According to optB86b-vdW, a bilayer of SnSSe (Se-Sn-S from the bottom) on SnSSe (S-Sn-Se from the bottom) in AbC AcB stacking (site letters run upward through the stack, cations lowercase and anions uppercase) (remark: not checked against measurements) has an electrostatic potential jump from the vacuum below to the vacuum above of 12.0 mV, an interlayer shear mode of rigid layers of 18.6 1/cm, a wavenumber of the rigid-layer breathing mode of 29.0 1/cm and a mean on-site electrostatic potential of the top layer with respect to that of the bottom layer of 12.7 mV.
According to RPBE, diffusion of the pair of substitutional Cu and a vacancy on Si sites in bulk fluorite CoSi2 (remark: not checked against measurements) has a migration energy of 1.53 eV.
At the DFT (r2SCAN) level, P_N–Be_Ga in wurtzite gallium(III) nitride (space group #186) (charge +1, C1 symmetry, local vibrational mode: the 2nd highest of 8) shows a kinetic energy distribution (KED) fraction for the Be atom in the defect of 0.58, a fraction of the mode's kinetic energy on one N atom 1.73 Å from the defect Be atom of 0.10, a fraction of the mode's kinetic energy on an N atom 1.68 Å from the defect's Be (larger fraction of 2 such atoms) of 0.07, a proportion of the vibrational mode's kinetic energy carried by an N neighbour 1.68 Å away from the Be of the defect (lesser share of 2 such neighbours) of 0.05 and an inclination to the c axis of the motion of the beryllium atom in the defect of 53 degrees.
According to DFT (r2SCAN), an O atom (bonded to 2 Ga and 1 Zn; 3.07 Å from the defect) at an O vacancy with one H 2.1 Å away (charge -1; as H on metal; the missing O was bonded to 3 Ga; the metals nearest to the vacant site are Ga at 1.5 Å, Ga at 1.7 Å, Ga at 2.5 Å, Ga at 3.5 Å and Zn at 3.5 Å) in amorphous gallium-zinc oxide (5:1 Ga:Zn) (remark: not checked against measurements; a learned potential made the glass; metals trap two of the electrons; without the cell's charged background, about 0.2 eV higher per unit of positive charge; with the core hole its sign may differ) has an O 1s binding energy shift in the initial-state approximation, relative to the O mean in the pristine film of -0.38 eV and an initial-state oxygen 1s core-electron binding energy minus that of the same atom without the defect of -0.27 eV.
At the r2SCAN+rVV10//rev-vdW-DF2 level, CH3 adsorbed on Ir(211) precovered with 1.6 acac per nm² (1.82 nm² cell, acac: acetylacetonate) (remark: the same calculation in rev-vdW-DF2 missed its lab check on clean surfaces; the layer has a lower arrangement that the search missed; the search may have missed a lower arrangement of the layer) shows an energy of adsorption (negative = exothermic) of -2.53 eV.
At the r2SCAN+rVV10//rev-vdW-DF2 level, AlH(CH3)2/RuAl(110) with mixed Al/Ru termination (remark: the same calculation in rev-vdW-DF2 missed its lab check; some starts fell apart, so it may be short-lived; the slab's lower magnetic state isn't used) shows an energy of adsorption (negative = exothermic) of -3.19 eV and a formation energy, ΔE_form, using solid Al, CH4 gas and H2 gas as references of -1.24 eV.
At the PBEsol ΔSCF on r2SCAN+rVV10 geometries level, a surface N atom (bonded to 2 H and 2 Si; donating 2 H bonds to O; 1.3 Å below the adsorbate-free surface's top heavy atom) beside intact adsorbed BF3 on (0001) surface of β-Si3N4 with OH and NH coverages of 6.0 and 6.0 nm⁻² (surface coverage 0.67 nm⁻²) (remark: its lab check passed, but had no case like this; the surface is metastable, as it has a lower form; a bond of the surface opens) shows a N 1s binding energy (referenced to the vacuum level of the adsorbate-free surface, calibrated to one measured line) of 405.32 eV and a XPS chemical shift of N 1s from the substrate component of 2.40 eV.
At the PBEsol ΔSCF on r2SCAN+rVV10 geometries level, a surface Si atom (bonded to 4 Ti and Si, and to C of the adsorbate; level with the adsorbate-free surface's top heavy atom) beside intact adsorbed CF on bare C54-TiSi2(001) (coverage 0.64 per nm²) (remark: its lab check passed, but had no case like this; the thin slab distorts; the surface is metastable, as it has a lower form; at best metastable, as a reacted form is lower) shows a binding energy of the Si 2p3/2 photoemission line (zero at the Fermi level, calibrated using one measured line) of 99.47 eV and a XPS chemical shift of Si 2p3/2 from the substrate component of 0.32 eV.
At the PBEsol on r2SCAN+rVV10 geometries level, In/Nb-substituted SrHfO3 in the perovskite structure (1 Hf-site In and 1 Hf-site Nb per 8 f.u.) (lowest-energy configuration found, zero stress, space group P-1, pseudocubic axes with a ≤ b ≤ c) (remark: this method missed its lab check) shows an a-axis high-frequency permittivity ε∞ of 4.53, an optical dielectric constant along the b axis of 4.56 and an optical-frequency dielectric constant for E ∥ c of 4.53.
At the hybrid DFT (HSE06) level, V_Ge–P_Ge in diamond-cubic germanium (global-minimum configuration found for each charge state) shows a trace of the relaxation volume tensor for q = -2, EF at the VBM of -20.8 Å3, a charge-state -2 relaxation volume, Fermi level pinned to the conduction band edge of -37.0 Å3, a min. slope of formation energy vs. (001) biaxial tensile strain across orientational variants of the defect, q = -2, EF = VBM of 100 meV/%, a maximum dE_f/dε over defect orientations for biaxial tensile strain in the (001) plane, q = -2, EF at the VBM of 166 meV/%, a strain sensitivity of the defect formation energy under [110] uniaxial tensile stress, signed minimum over orientations (q = -2, Fermi level at VBM) of 20 meV/% and a maximum strain derivative of the defect formation energy over orientations, uniaxial tension along [110], charge state -2, Fermi level at the VBM of 142 meV/%.
According to DFT (r2SCAN), Al on Si's site near the interface of nitrided SiO2 on the polar faces of 4H-SiC (d = 5.8 Å into 4H-SiC, interface 1, 4H-SiC (0001) (Si face)/nitrided SiO2) (remark: one site in one model; shallow levels aren't counted) has a most stable defect charge state at the valence-band edge of 4H-SiC of 0.00 e and an equilibrium charge state at EF = EC in 4H-SiC of -1 e.
According to r2SCAN with a full core hole, an O atom (neighbours Ga at 1.84 Å (which has 4 O), In at 2.06 Å (5 O), In at 2.10 Å (6 O)) in amorphous indium-gallium oxide (2:1 In:Ga) (defect-free, quenched sample 8, rearranged to a lower-energy structure, broadened by 1 eV, energy axis aligned to the experimental ZnO peak) (remark: such values missed their lab check; a learned potential made the glass) has an oxygen K-edge XAS onset (0.25 Mb cross-section threshold) of 531.80 eV, an E_centroid (O K-edge XAS, 528–548 eV) of 538.65 eV, a photon energy of the 1st of 3 absorption maxima at the oxygen K edge of 533.3 eV, a position of the 2nd of 3 oxygen K-edge absorption peaks of 537.8 eV and an O K-edge absorption peak energy (3rd of 3 peaks) of 543.8 eV.